First-principles data

compound; space group; theory; result
Ga2AlAs3; #156; GGA-PBEsol; electron effective mass m* 0.06 m0
Cu9In2Sn; P-3m1; PET-OMat-S (machine-learned potential); "arithmetic mean of the Voigt and Reuss shear moduli 31.71 GPa; Young's modulus E in the Hill approximation 86.62 GPa; elastic stiffness constant C11 165.8 GPa; elastic stiffness constant C12 85.09 GPa; elastic stiffness constant C13 71.85 GPa; elastic stiffness constant C33 178.4 GPa"